- p(2×1)-O/Mo(110) (0.5 ML, threefold hollow), surface Mo atom (bonded to O and 10 Mo, and to C of the adsorbate; 1.1 Å below the adsorbate-free surface's top heavy atom; one of 2 alike) beside reacted AlMe2Cl (split into CH3AlCl (on Mo and O) and CH3 (on Mo)), surface coverage 0.89 nm⁻²: r2SCAN on r2SCAN+rVV10 geometries (remark: other products may be lower) Q_Bader of Mo (ground state) 0.37 e, Bader charge of Mo with the core hole (hole charge included) -0.05 e